Calculated properties

Task: estimate the DFT-PBEsol result for Ag_Au in Au₆Ba₂MgSi [R-3m, no. 166] (site fraction 1/18).
Answer: average DOS within approximately ±0.4 eV of the Fermi level 0.419 states/eV per atom

Task: estimate the mBEEF result for O_N (next to 4 Hf, 1 Mo and 1 Ti) in Hf₂MoN₂Ti [Amm2, no. 38] (site fraction 1/8).
Answer: average DOS within approximately ±0.4 eV of the Fermi level 0.531 states/eV per atom

Task: estimate the DFT (LDA) result for Co₂GeHfSi [Cmcm, no. 63].
Answer: average DOS within approximately ±0.4 eV of the Fermi level 0.644 states/eV per atom

Q: What does DFT-HSE06 give for AuGa₅Ti₆ [Immm, no. 71]?
A: The average DOS within approximately ±0.4 eV of the Fermi level is 0.584 states/eV per atom.